{"compound": "2H-tin disulfide", "system": "free-standing 2D crystal, thickness 1 layer", "method": "r²SCAN+D3(BJ)", "hole conductivity effective mass (directional harmonic mean) [m_0]": 0.461}
{"compound": "SrCa3Zn2N4", "space_group": "Amm2", "method": "DFT (PBEsol)", "remark": "doubtful", "hole conductivity effective mass (directional harmonic mean) [m_0]": 0.762}
{"compound": "Sn3SSe5", "space_group": "Cm", "system": "free-standing 2D crystal, 2L", "method": "PBEsol+D3", "hole conductivity effective mass (directional harmonic mean) [m_0]": 0.385}
{"compound": "SrHBr", "space_group": "P4/nmm", "method": "r2SCAN meta-GGA", "hole conductivity effective mass (directional harmonic mean) [m_0]": 0.778}
{"compound": "CdBi2O6", "space_group": "Pmn21", "method": "r2SCAN meta-GGA", "hole conductivity effective mass (directional harmonic mean) [m_0]": 2.467, "highest zone-center phonon frequency of the computed cell [cm⁻¹]": 647.2}
{"compound": "Au6AsPS6", "space_group": "R3", "method": "PBE+D3", "hole conductivity effective mass (directional harmonic mean) [m_0]": 0.960}
{"compound": "Mo2S3Te", "space_group": "Cm", "system": "sheet, 2 layers", "method": "GLLB-SC", "hole conductivity effective mass (directional harmonic mean) [m_0]": 1.867}
{"compound": "HgZnS2", "space_group": "R3m", "method": "r2SCAN meta-GGA", "hole conductivity effective mass (directional harmonic mean) [m_0]": 0.261}
{"compound": "ordered In0.5Al0.5Se", "system": "free-standing 2D crystal", "method": "PBE+rVV10L", "hole conductivity effective mass (directional harmonic mean) [m_0]": 3.090}
{"compound": "ordered AlP0.4As0.6", "space_group": "Imm2", "method": "r2SCAN meta-GGA", "hole conductivity effective mass (directional harmonic mean) [m_0]": 0.309}
{"compound": "InAlO3", "space_group": "R3c", "method": "r2SCAN meta-GGA", "hole conductivity effective mass (directional harmonic mean) [m_0]": 2.763}
{"compound": "Mg2SnSiO6", "space_group": "R3", "method": "DFT (PBE)", "remark": "doubtful", "hole conductivity effective mass (directional harmonic mean) [m_0]": 2.117}
{"compound": "La2LuScO6", "space_group": "P3m1", "method": "DFT (PBE)", "remark": "doubtful", "hole conductivity effective mass (directional harmonic mean) [m_0]": 2.267}
{"compound": "B2CSe", "space_group": "R3m", "method": "r²SCAN+rVV10", "hole conductivity effective mass (directional harmonic mean) [m_0]": 0.345}
{"compound": "ordered GaTe0.5Se0.5", "space_group": "R3m", "system": "free-standing 2D crystal, 2L", "method": "PBE+D3(BJ)", "hole conductivity effective mass (directional harmonic mean) [m_0]": 0.208}
{"compound": "GeSiO3", "space_group": "R-3", "method": "GLLB-SC", "hole conductivity effective mass (directional harmonic mean) [m_0]": 0.633}